Q: What does PBEsol on HSE06 geometries give for a pair made of Ga replacing Al and C replacing O in alpha-Al2O3 (R-3c, rhombohedral) (charge 0, spin 1, about C1 symmetry, nucleus: Ga with 1 C at 1.90 Å and 5 O at 1.90 to 2.11 Å, part of the defect, 1.9 Å from the atom with the most spin) (remark: the isotropic part lacks core polarization)?
A: The isotropic ⁶⁹Ga hyperfine coupling a is -44.2 MHz and the axial ⁶⁹Ga hyperfine coupling b (A∥ = a + 2b) is 6.36 MHz.

Task: estimate the ωB97X-V result for the precursor complex in the gas-phase ligand metathesis of WHBr4 with BH3 giving WH2Br3 and BH2Br (spin-1/2 state).
Answer: W-B distance (additional bond between the two reactants) 2.39 Å, W-B Mayer bond order (additional bond between the two reactants) 0.50, H-B distance (additional bond between the two reactants) 1.32 Å, H-B Mayer bond order (additional bond between the two reactants) 0.49, total Hirshfeld charge on the first reactant's atoms 0.13 e and net spin population on the first reactant's atoms 0.98

Q: What does PBEsol on r2SCAN geometries give for interstitial Os in V2N (P-31m) (remark: not checked against measurements)?
A: The solution energy (against bulk Os) is 5.62 eV.

Q: What does HSE06 on r2SCAN geometries give for a Ga atom (bonded to 4 O; 2.79 Å from the defect) at interstitial H (charge +1; as a hydroxyl; nearest metals In at 2.6 Å, In at 2.7 Å, In at 2.7 Å, Ga at 2.8 Å and In at 3.0 Å) in amorphous In-Ga-Zn oxide (In:Ga:Zn = 3:2:1) (remark: such values missed their lab check; a learned potential made the glass)?
A: The quadrupole coupling C_Q of ⁷¹Ga is 23.8 MHz.

Task: estimate the TASK on r2SCAN geometries result for Zn2SnO4 (P4122) with Ta on 12.5% of the Zn sites (3.1×10²¹ cm⁻³) (periodic array of neutral dopants, site beside 6 O, at the undoped r2SCAN lattice, site symmetry 1, no spin-orbit coupling) (remark: not checked against measurements; its carriers are neither clearly free nor bound).
Answer: shift on doping of the lowest level into which the valence band edge splits (majority spin) -0.235 eV, spectral weight of the lowest level into which the valence band edge splits (majority spin) 12 %, shift on doping of the second-lowest level into which the valence band edge splits (majority spin) -0.103 eV, spectral weight of the second-lowest level into which the valence band edge splits (majority spin) 17 %, shift on doping of the third-lowest level into which the valence band edge splits (majority spin) -0.047 eV and spectral weight of the third-lowest level into which the valence band edge splits (majority spin) 31 %

Task: estimate the LAK on r2SCAN geometries result for an O atom (bonded to 1 In and 2 Ga at 1.85 to 2.24 Å) in amorphous In-Ga-Zn-O (In:Ga:Zn = 1:1:2) (no defects, quench #7) (remark: such values missed their lab check; a learned potential made the glass).
Answer: quadrupole coupling C_Q of ¹⁷O 4.15 MHz

Task: estimate the harmonic transition-state theory on optB88-vdW//rev-vdW-DF2 result for the NH* + O* → OH* + N* step on the Co/Si-terminated (110) facet of CoSi2 (remark: the same calculation in rev-vdW-DF2 missed its lab check on barriers).
Answer: log10 of the forward rate constant in s⁻¹ (200 °C, per site at unit coverages) -2.1, log10 of the forward rate constant in s⁻¹ (300 °C, per site at unit coverages) 0.7, log10 of the forward rate constant in s⁻¹ (400 °C, per site at unit coverages) 2.6 and log10 of the backward rate constant in s⁻¹ (300 °C, per site at unit coverages) 13.1

Task: estimate the rev-vdW-DF2//r2SCAN+rVV10 result for the etch step Cl2(g) → Cl (on a further Ge) + Cl (on a further Si), with the surface's Si-Ge parted (the first reaction of Cl2 near the Ge-Si back bond of (*Ge)(*Si)(*SiH)GeH) on (100) surface of Si0.5Ge0.5 in the 2×1 reconstruction with one H at each end of every dimer (at a site with one Ge that starts bonded to H at 1.54, Si at 2.40, Si at 2.46 and Ge at 2.44 Å, 1.22 nm² cell) (remark: r2SCAN+rVV10 missed its lab check on barriers; another bond may react more easily; one random arrangement of the alloy).
Answer: activation barrier (from the adsorbed state) 0.25 eV, transition-state energy (relative to the separated reactants) -0.08 eV, reverse barrier 2.86 eV and overall barrier (largest rise from any state to a later one) 0.25 eV